1. Zr3Ge3N8 (C2, #5), +1% biaxial strain in the (100) plane, other dimensions held: DFT-LDA electron effective mass 0.71 m0
2. PbZn5S6 (P3m1, #156): DFT (PBEsol) electron effective mass 0.82 m0
3. SrAl2TiO6 (P4/mmm), on the lattice of SrAl2ZrO6: DFT (PBEsol) electron effective mass 0.90 m0
4. SnSiO4 (Ima2): DFT (PBE) electron effective mass 0.73 m0
5. tetragonal PbTiO3 (P4mm, #99): DFT-LDA (remark: doubtful) electron effective mass 0.66 m0
6. LuYAl2O6 (R32, #155): DFT (PBE) electron effective mass 0.50 m0
7. Ba3ZrPb2O9 (P-3m1), on the lattice of Ba3ZrSn2O9: DFT (r2SCAN) electron effective mass 0.28 m0
8. HfTi2GeO8 (Imm2, #44): GLLB-SC electron effective mass 1.05 m0
9. SiC3 (Imm2, #44): PBE+D3(BJ) electron effective mass 0.41 m0
10. BiAlSe3 (R3c): r²SCAN+D3(BJ) electron effective mass 0.80 m0
11. θ-Al2O3 (C2/m), +1% uniaxial strain along [001]: mBJ electron effective mass 0.43 m0
12. La2ScAlO6 (I4/m), -1% uniaxial strain along [100]: DFT (PBEsol) electron effective mass 0.67 m0